Within r2SCAN molecular dynamics, the recoil ejection of As from the surface of GaAs(100)-(2×2), ending in As-S pairs (kick along the outward normal to the As atom, which has 2 As-Ga and 1 As-S bonds to the surface and is outermost, 1.28 nm² cell at 0 K, one trajectory after a recoil of 6.679 eV) is found to have a magnetization integrated over the atomic spheres of the As at 286.47 fs of 1.27 μ_B.
the gas-phase abstraction Ru(CH2CHCHCH2)(PhEt) + NH2 → Ru(cyclo[C(CHCH3)CHCHCHCHCH])(CH2CHCHCH2) + NH3 (PhEt: ethylbenzene) was studied in ωB97M-V//ωB97X-D3(BJ) (remark: this method missed its lab check on activation energies), where its enthalpy barrier at 298 K with respect to the free reactants on the doublet potential energy surface equals 17.9 kJ/mol.
Within ωB97M-V//ωB97X-D3(BJ), the gas-phase dissociation TiCl4(thf)⁺ → TiCl3(thf)⁺ + Cl (thf: tetrahydrofuran) (remark: not checked against measurements) is found to have a dissociation energy at 0 K of 0.59 eV.
Within rev-vdW-DF2, the band of the bend of OH bonded to Si (mixed with the Si-O stretch of OH bonded to Si; motion of the slab's own bonds; 3 modes per cell) at the reacting site after the step O-H* + HfBr4 → O-HfBr3* + HBr on low-cristobalite SiO2(101) (single-silanol coverage: 4.9 nm⁻²) (1.6 nm² cell) (remark: not checked against measurements; the product may have lower forms; less sure, as it couples to atoms that were held) is found to have an integrated IR absorption intensity per cell, polarised along the surface normal of 150 km/mol.
The B-B pair (BAl–BAl) in w-aluminum nitride (charge +1, spin 1/2, about C1 symmetry, nucleus: N with 1 B at 1.60 Å and 2 Al at 1.94 to 1.96 Å, with the most spin) was studied in DD-PBE0 on HSE06 geometries, where its ¹⁴N isotropic hyperfine coupling constant equals 27.4 MHz, its axial part b of the ¹⁴N hyperfine interaction (A∥ = a_iso + 2b) equals 37.7 MHz, its e²Qq/h (¹⁴N) equals 4.92 MHz and its N↑ − N↓ in the atom's Voronoi cell equals 0.806 electrons.
Within TASK, interstitial O near the SiO2/Si(110) interface (1.2 Å into the Si from interface 2, bonded to 2 Si at charge 0, bonded to 2 Si at charge -2) (remark: one site in one model; a metastable level in HSE06; its rebonding leaves an atom further out short of a bond; a charge may be bound only by the small cell; the same calculation in HSE06 missed its lab check) is found to have a (-1/-2) charge transition level above the Si VBM of 0.91 eV.
The Sr-Si pair (SrLa–SiLa) in hexagonal lanthanum oxide (charge 0) was studied in DFT-r2SCAN (remark: such values missed their lab check, which had only other elements), where its mean initial-state La 3d binding energy shift of 2 atoms at 3.3 Å from the defect centre, relative to the pristine crystal equals 0.07 eV, its initial-state La 3d core-level shift ΔE_B with respect to the perfect crystal for the atom at 3.6 Å from the defect centre equals 0.21 eV and its mean initial-state La 3d binding energy shift of 2 atoms at 5.0 Å from the defect centre, relative to the pristine crystal equals -0.01 eV.
Within r2SCAN molecular dynamics, the recoil ejection of HfF from the surface of initially bare amorphous HfO2 surface with O replaced by 2 F (10.0 per nm²) (kick along the outward normal to the group HfF as a whole with ligands that it shared with its neighbours, which has 5 Hf-O, 2 Hf-F and 1 F-Hf bonds to the surface and whose Hf lies 3.97 Å below the highest atom, 1.19 nm² cell at 0 K, one trajectory after a recoil of 21.07 eV, the departing fragment being the kicked atoms with any ligands that hung on them, less any that have broken away) (remark: may be off, as the trajectory didn't conserve energy well; a learned potential made the glass) is found to have a fragment rise at 109.79 fs of 3.55 Å, a fragment rise at 130.51 fs of 4.05 Å, a fragment rise at 154.87 fs of 4.52 Å, a fragment rise at 191.81 fs of 5.00 Å, a fragment rise at 239.66 fs of 5.52 Å and a fragment rise at 298.92 fs of 6.01 Å.
Within binary-encounter-Bethe (BEB) theory on G0W0 levels//ωB97X-D3(BJ), gaseous Ca(allyl) (name: (allyl)calcium) (remark: not checked against measurements) is found to have a total electron impact ionisation cross-section at 50 eV of 13.4 Å², a total electron impact ionisation cross-section at 70 eV of 13.1 Å², a total electron impact ionisation cross-section at 100 eV of 12.0 Å², a total electron impact ionisation cross-section at 200 eV of 8.86 Å², a total electron impact ionisation cross-section at 500 eV of 4.94 Å² and a total electron impact ionisation cross-section at 1000 eV of 2.93 Å².
oxygen vacancy (V_O) close to the interface between amorphous HfO2 and amorphous SiO2 (0.6 Å into the amorphous HfO2 from interface 2, total charge +2, reaction: H in the O vacancy + H on a nearby anion → the vacancy + H2) was studied in DFT-HSE06 (remark: one path at one site in one model; may include a change elsewhere in the stack; the products have a lower arrangement; not checked against measurements), where its reverse energy barrier equals 1.09 eV.
Within DFT (LDA), AbBcBbA BcCaCcB-stacked bilayer WSi2N4 with parallel layer orientation (at +4% biaxial strain, sites lettered from the bottom, anions in capitals) (remark: not checked against measurements) is found to have a VBM relative to the vacuum level above of -4.788 eV and an E_CBM − E_vac (top side) of -3.892 eV.
An In atom (bonded to 6 O; 3.92 Å from the defect) at an O vacancy holding two H (charge 0; as two H on metals; the missing O was bonded to 2 In and 2 Ga; nearest metals In at 1.9 Å, Ga at 2.1 Å, In at 2.1 Å, Ga at 2.9 Å and Ga at 3.4 Å) in a-InGaO (In:Ga = 2:1) was studied in DFT-r2SCAN (remark: not checked against measurements; a learned potential made the glass; includes a lasting rearrangement of the glass; with the core hole its sign may differ), where its initial-state In 1s core-level binding energy shift relative to the In average in the defect-free film equals -0.46 eV and its In 1s binding energy shift without final-state effects, relative to the same atom in the absence of the defect equals -0.04 eV.
Within r2SCAN+rVV10//rev-vdW-DF2, the dissociation of CH2* into CH* and H* on the Si-terminated TaSi2(10-12) surface precovered with 15.7 Si atoms/nm² (1.53 nm² cell) (remark: not checked against measurements; the surface itself rearranges; the layer rearranges into a higher form than its reference, and a lower one may exist; an adsorbed state may be short-lived; the layer has a lower arrangement that the search missed; the layer is metastable) is found to have a reaction energy with each species adsorbed separately of 0.24 eV.
Within RPBE//r2SCAN+rVV10, the reaction SiCl4 → SiCl3* + Cl* (dissociative adsorption) on unpassivated Al(111) surface (1.10 nm² cell) (remark: not checked against measurements) is found to have an adsorption energy before reaction, E(adsorbed) − E(separated) of 0.17 eV, a product energy referenced to the separated reactants of -0.18 eV and an energy of reaction from isolated reactants to product, at the best site identified of -0.31 eV.
a bilayer of boron phosphide on MoSSe (Se-Mo-S from the bottom) in AbA Bc stacking (sites lettered from the bottom, anions in capitals, strained to a common lattice) was studied in optB86b-vdW (remark: not checked against measurements), where its VBM relative to the vacuum level above equals -5.314 eV and its E_CBM − E_vac (top side) equals -4.474 eV.
Co on a lattice site (CoGe) in diamond-cubic germanium (space group Fd-3m) (at the measured lattice, charge 0, spin 1/2, about C3v symmetry, nucleus: Ge with 4 Ge at 2.45 Å, 6.18 Å from the atom with the most spin, mean of 3 alike) was studied in DFT-HSE06 (remark: may be spin-contaminated; the isotropic part lacks core polarization), where its isotropic ⁷³Ge hyperfine constant equals -6.83 MHz and its ⁷³Ge axial hyperfine parameter b (defined by A∥ = a + 2b) equals 0.77 MHz.